With r2SCAN+rVV10, we obtain for NaTlUS₃ (space group P2₁/m) a field gradient Vzz (Na) of 0.32 ×10²¹ V/m², a field gradient's asymmetry (Na) of 0.12, a quadrupole coupling size (Na) of 0.794 MHz, a highest NQR line (Na) of 0.398 MHz, a field gradient Vzz (Tl) of -7.46 ×10²¹ V/m² and a field gradient's asymmetry (Tl) of 0.39.
Calculations on La2AuO2 (space group I4/mmm) with r2SCAN yield a field gradient Vzz (La) of 4.21 ×10²¹ V/m², a field gradient's asymmetry (La) of 0.00, a quadrupole coupling size (La) of 21.0 MHz, a highest NQR line (La) of 4.49 MHz, a field gradient Vzz (O) of 0.53 ×10²¹ V/m² and a field gradient's asymmetry (O) of 0.00.